Formula	Symmetry	Method	Net moment [μB per atom]
VTiNbS6	#8	r²SCAN+D3(BJ)	0.23